DFT results

| Compound | Symmetry | Method | Remark | Result |
|---|---|---|---|---|
| vanadium arsenide VAs | I4_1md, tetragonal | DFT-PBEsol | without LO-TO splitting | highest Γ-point phonon frequency 314 cm-1 |
| oP10-CrB4 | - | SOGGA | - | density of electronic states g(E) within roughly 0.4 eV on either side of the Fermi level 0.112 states/eV per atom |